Within r2SCAN with a full core hole, an O atom (neighbours Zn at 1.87 Å (which has 4 O), Zn at 1.99 Å (4 O), In at 2.03 Å (4 O)) in amorphous In-Ga-Zn-O (In:Ga:Zn = 4:2:3) (quenched structure 3, no defects, broadening of 1 eV, energy axis shifted so the ZnO peak matches experiment) (remark: not checked against measurements; a learned potential made the glass) is found to have a σ_peak (O K-edge absorption, 1st of 3 peaks) of 0.87 Mb, an oxygen K-edge photoabsorption cross section at peak 2 of 3 of 0.72 Mb and a maximum cross-section of the 3rd of 3 peaks in the O K-edge absorption spectrum of 0.42 Mb.
Within scalar-relativistic LDA, an isolated pair of neutral Ca and Ti atoms (lowest electronic state found, relative to the separate atoms) (remark: not checked against measurements) is found to have an interaction energy at a separation of 0.2 Å of 8447.1 eV, an interaction energy at a separation of 0.25 Å of 5348.8 eV, an interaction energy at a separation of 0.3 Å of 3511.6 eV, an interaction energy at a separation of 0.35 Å of 2392.5 eV, an interaction energy at a separation of 0.4 Å of 1673.3 eV and an interaction energy at a separation of 0.45 Å of 1204.8 eV.
Mg substituting for Hf in a stack of monoclinic HfO2(010) sandwiched between Mo(110) electrodes with 5.6 extra O atoms/nm² (within the monoclinic HfO2 layer, d = 3.2 Å from the electrode's outermost plane, interface 1, 7 O neighbours, 9.4×10¹³ cm^-2) was studied in PBEsol (remark: one site in one model; not checked against measurements), where its formation energy at the electrode's Fermi level (against hcp Mg and hcp Hf) equals 2.06 eV.
Within r2SCAN, an O atom (bonded to 2 In, 1 Ga and 1 Zn; 3.95 Å from the defect) at interstitial H (charge -1; as H on metal; nearest metals Zn at 1.7 Å, In at 1.8 Å, In at 2.8 Å, Ga at 3.3 Å and Zn at 3.5 Å) in amorphous InGaZnO4 (cooled at 3 K/ps) (remark: not checked against measurements; a learned potential made the glass; usually not the lowest form at this charge; without the cell's charged background, about 0.2 eV higher per unit of positive charge; with the core hole its sign may differ) is found to have an initial-state oxygen 1s core-electron binding energy minus its mean value in the film without defects of 0.76 eV and an initial-state chemical shift of the O 1s XPS binding energy from the same atom's defect-free value of 0.07 eV.
MoO((CH3)3CN) adsorbed on Mo(111) was studied in rev-vdW-DF2, where its q_Bader(ads) equals -1.40 e, its adsorption-induced work function shift Δφ for a surface area of 1.2 nm² per adsorbate equals -0.55 eV and its highest unscaled harmonic adsorbate frequency ω_max equals 2999 cm-1.
the gas-phase ion-pair formation e⁻ + SiF3(hfac) → SiF3⁺ + hfac⁻ + e⁻ (hfac: hexafluoroacetylacetonato) was studied in r2SCAN-D4//ωB97X-D3(BJ) (remark: not checked against measurements), where its reaction threshold energy from thermochemistry at 0 K equals 9.65 eV.
the breaking of the In-P bond in a cluster model of InP, InCl2(H2O)-PH2, on reaction with HBr in the aqueous phase (microsolvated by 3 additional H2O, c(preassociated etchant) = 1 mol/L, entering ligand first adds to the metal center) was studied in LC-ωPBE-D3(BJ)/SMD//B3LYP-D4 (remark: this method missed its lab check; the metal has fewer neighbors than in many solids, so may react far more easily than its film; the metal may hold too few waters; ωB97M-V's barriers on metals are below measured ones), where its maximum Gibbs energy rise from the reactants or any minimum to a later transition state at 25 °C equals 36.6 kJ/mol and its log10 of the pseudo-first-order Eyring rate constant per bond in s⁻¹ at 25 °C and 1 mol/L preassociated etchant equals 6.4.
Within a collision-limit estimate on ωB97M-V//PBE0-D3(BJ), the gas-phase reaction SnCl3(OSiMe3) → SnCl3 + OSiMe3 (remark: not checked against measurements) is found to have a log10 of an upper bound on the high-pressure rate constant in s⁻¹ at 200 °C of -22.2, a log10 of an upper bound on the high-pressure rate constant in s⁻¹ at 300 °C of -14.9 and a log10 of an upper bound on the high-pressure rate constant in s⁻¹ at 400 °C of -9.7.
Within DD-r2SCAN, a vacancy of Ge next to interstitial O in diamond-cubic Ge [Fd-3m] (in its lowest form at each charge) is found to have an algebraically smallest eigenvalue of Pij, the elastic dipole tensor, in the 0 charge state (positive if the crystal expands) of -11.2 eV, an intermediate eigenvalue of the elastic dipole tensor in charge state 0 (positive for lattice expansion) of -10.8 eV and a P1 in the 0 charge state (elastic dipole principal values ordered P1 ≥ P2 ≥ P3, positive for dilatation of the crystal) of 4.0 eV.
a lone rhenium adatom on the graphene surface (adsorbed without reacting with the surface) was studied in r2SCAN+rVV10 (remark: this method missed its lab check), where its energy gain on adsorption of an isolated atom, E(slab) + E(free atom) − E(adatom/slab) equals 0.22 eV.
wz-Ga0.75Sc0.25N containing compensating V_cation (4.17% of cation sites) and V_N (4.17% of N sites) (0 GPa, Ga34Sc12N46 quasirandom supercell, single configuration) was studied in r2SCAN (remark: not checked against measurements), where its vL along c at constant D equals 6.97 km/s.
Within r2SCAN+rVV10, a Cl atom (in Cl2Hf; bonded to Hf, and to Zr of the surface) of the adsorbed product of the step HfCl3* → HfCl2* + Cl* (earlier: HfCl4 dissociates at its bond to Cl) on bare monoclinic ZrO2(-111) (coverage 0.75 per nm²) (remark: the product may have lower forms) is found to have a Cl-Hf bond distance of 2.53 Å, a bond length between adsorbate Cl and surface Zr of 2.80 Å and a height above the topmost non-hydrogen atom of the adsorbate-free surface of 1.4 Å.
The reaction Si-O + HCl → Si-Cl + H-O of one molecule with one Si-O bond in amorphous Si36F8O68 representing fluorosilicate glass (SiOF) with 7 at.% F (mean of representative bonds, n = 3) was studied in PBE0-D3(BJ) on r2SCAN+rVV10 geometries (remark: the same calculation in r2SCAN+rVV10 missed its lab check on reaction energies; the glass is a bond-switching model; at some sites the attacked bond doesn't fully break), where its reaction energy relative to the gas-phase molecule and the pristine glass (negative = exothermic) equals 0.96 eV.
Within r2SCAN ΔSCF on HSE06 geometries, the mean line of the regular O atoms inside the amorphous Al2O3 in a stack of amorphous HfO2 film on amorphous Al2O3 (remark: one small model of the interface; the band offset between the layers probably has the wrong sign) is found to have an O 1s chemical shift from the average binding energy in the bulk-like region of the amorphous HfO2 of 0.84 eV.
Within r2SCAN+rVV10, the reaction Ru* + HCOOH(g) → Ru(HCOO)* + 0.5 H2(g) at the added Ru atom (originally bonded to 3 Ru) on Ru(0001) with an adatom (periodic surface cell, 1.57 nm² in area) (remark: not checked against measurements; its electronic state is in doubt) is found to have a ΔE_uptake of the ligand of -1.56 eV.
A ruthenium interstitial (Ru_{i}) in monoclinic HfO2 (charge +2, spin 1, about Ci symmetry, nucleus: Ru with 4 O at 2.00 Å and 2 Hf at 2.56 to 2.57 Å, part of the defect and with the most spin) was studied in r2SCAN on HSE06 geometries (remark: transition-metal guests' couplings missed their lab check; the ground state is unsure; the orbital term is left out, and may be large), where its isotropic hyperfine coupling constant a_iso for ruthenium-101 equals -28.8 MHz and its b(¹⁰¹Ru) [A∥ = a + 2b] equals 14.0 MHz.
Within ωB97M-V//ωB97X-D3(BJ), gas-phase cleavage of MoO2(OH)2⁺ into MoO2(OH) and OH with charge retention on OH (remark: not checked against measurements) is found to have an energy of dissociation at 0 K of 6.67 eV.
Within r2SCAN+rVV10, the reaction Si-C + H2 → Si-H + H-C of one molecule with one Si-C bond in organosilicate glass (SiCOH) with CH2 as a quarter of its bridges (modelled as Si32C16O48H32) (at one 1.87 Å bond picked as typical, with the attacked Si bonded to 1 O and 3 C, and the leaving C to 2 H and 2 Si at angles of 109°, 110° and 116° to the bond, in the product) (remark: the glass is a bond-switching model) is found to have a net Bader charge of the silicon atom under attack of 2.90 e, a Bader charge of the leaving carbon of -0.71 e, an atoms-in-molecules (AIM) net charge of the molecule's attacking hydrogen of -0.69 e and a Bader charge on the transferred H atom of -0.03 e.
Within r2SCAN with HSE06 band edges, a molybdenum dopant on a silicon site (MoSi) in zircon-type HfSiO4 (remark: less sure for a partly filled d or f shell; an unsure finite-size correction; the carriers may be the host's own; a charge may not be stable; the host's gap may be too narrow) is found to have a transition level ε(4-/3-) measured from the VBM of 6.56 eV and a transition level ε(4-/3-) measured down from the CBM of 0.69 eV.
Within HSE06 on r2SCAN geometries, an In atom (bonded to 6 O; 3.71 Å from the defect) at an O vacancy holding two H (charge 0; as two H on metals; the missing O was bonded to 4 In; nearest metals In at 2.3 Å, In at 2.6 Å, In at 2.6 Å, In at 2.8 Å and Zn at 3.0 Å) in amorphous In-Zn oxide (In:Zn = 1:2) (remark: such values missed their lab check, which had only other elements; a learned potential made the glass) is found to have a ¹¹⁵In NQCC (C_Q) of 103 MHz.
Within RPBE//r2SCAN+rVV10, the reaction MoO2Cl2 → MoO2Cl* + Cl* on bare (100) face of TiN (1.16 nm² of surface per supercell) (remark: not checked against measurements) is found to have an E(adsorbed products) − E(separated reactants) of -2.01 eV.
Within PBEsol, the Σ49 (9-14)[11-2] symmetric tilt grain boundary in fcc Cu (remark: not checked against measurements) is found to have a work of separation into two free surfaces of 2.96 J m-2.
a single Rh adatom at a B-type step on Rh(111) with 50% Cu in the edge row, at every other site was studied in RPBE (remark: the same calculation in r2SCAN+rVV10 missed its lab check on barriers; the adatom is metastable, as it's lower once it enters or rearranges the surface; the added element's arrangement is assumed), where its activation energy for adatom hopping on the upper terrace equals 0.191 eV, its Ea for hopping along the step foot equals 0.558 eV, its step-descent barrier by hopping, from the upper step edge equals 0.902 eV, its ES barrier for descent by hopping, E_saddle(step) − E_saddle(terrace) equals 0.667 eV, its step-down diffusion barrier via atomic exchange, relative to the upper-edge site equals 0.156 eV and its Schwoebel barrier for exchange at the step edge (descent saddle less terrace saddle) equals -0.079 eV.
An In atom (bonded to 6 O at 2.02 to 2.62 Å) in amorphous In-Ga-O with In:Ga = 2:1 (no defects, quench #2) was studied in r2SCAN with semicore states (remark: such values missed their lab check, which had only other elements; a learned potential made the glass), where its ¹¹⁵In NQCC (C_Q) equals 275 MHz.